DFT results

DFT-LDA run on Sc5GeSeS4 (No. 12) finished: density of states within about 0.4 eV of the Fermi energy = 0.227 states/eV per atom
TM run on Al6Ni4CoIr (No. 107), neutral antisite Ni on the Al sublattice (NiAl) (next to 6 Al, 2 Co, 2 Ir and 4 Ni), supercell of 24 atoms finished: density of states within about 0.4 eV of the Fermi energy = 0.601 states/eV per atom
HSE12s run on Ru4YLa (No. 216), Pt replacing Ru (PtRu), 1/16 substitution finished: density of states within about 0.4 eV of the Fermi energy = 0.637 states/eV per atom
GGA-PBEsol run on Zn5Pd2 (No. 127) finished: density of states within about 0.4 eV of the Fermi energy = 0.351 states/eV per atom, Hill shear modulus = 39.42 GPa, Young's modulus (Voigt–Reuss–Hill average) = 107.0 GPa, elastic constant C11 = 191.4 GPa, elastic constant C12 = 96.26 GPa, elastic constant C13 = 78.97 GPa
HSE run on Sr2Cu3ZnSn4 (C222), Bi substituting for Sn (site 1 of 3), 1 in 12 finished: density of states within about 0.4 eV of the Fermi energy = 0.299 states/eV per atom
vdW-DF2 run on cubic Laves phase Os2Th finished: density of states within about 0.4 eV of the Fermi energy = 1.123 states/eV per atom
GGA-PBEsol run on Ca2Pt3PdAl4 (P-4m2), neutral Pt vacancy (5-fold site), 30-atom cell finished: density of states within about 0.4 eV of the Fermi energy = 0.510 states/eV per atom
r²SCAN run on AlNb4C3 MAX phase finished: density of states within about 0.4 eV of the Fermi energy = 0.307 states/eV per atom
MS0 run on La2Pd3Zn6 (P31m), neutral Zn interstitial, 33-atom cell finished: density of states within about 0.4 eV of the Fermi energy = 0.450 states/eV per atom
r²SCAN+rVV10 run on Ti5GeSi2 (No. 40), neutral vacant Ge site (VGe), supercell of 32 atoms finished: density of states within about 0.4 eV of the Fermi energy = 0.750 states/eV per atom
TM run on CoNi3GeSi3 (R3), Al substituting for Ge, 1 in 4 finished: density of states within about 0.4 eV of the Fermi energy = 0.336 states/eV per atom
HSE run on HfCuAl5 (P4/mmm), neutral B interstitial, 28-atom cell finished: density of states within about 0.4 eV of the Fermi energy = 0.339 states/eV per atom